Task: estimate the DFT (r2SCAN) result for FeAl in Pm-3m, #221 (tensile loading in the [111] direction, uniaxial stress state) (remark: not checked against measurements; a lower, probably false magnetic state was set aside; run without spin, though a magnetic state lies lower at the highest stress; approximate; only a few wavevectors were tested).
Answer: soft-phonon-limited theoretical strength (true stress) 30.1 GPa and tensile engineering strain at first instability 16.7 %

Q: What does DFT-PBEsol give for Co in P63/mmc, #194 (uniaxial strain ⊥ (0001), zero transverse strain) (remark: not checked against measurements; approximate; only a few wavevectors were tested)?
A: The soft-phonon-limited theoretical strength (true stress) is 32.0 GPa and the tensile engineering strain at first instability is 10.7 %.

Q: What does DFT (r2SCAN) give for RuSi in Pm-3m, #221 (under [100] uniaxial compressive stress) (remark: not checked against measurements; approximate; only a few wavevectors were tested)?
A: The soft-phonon-limited theoretical strength (true stress) is 81.9 GPa and the compressive ε_eng at instability onset is 11.8 %.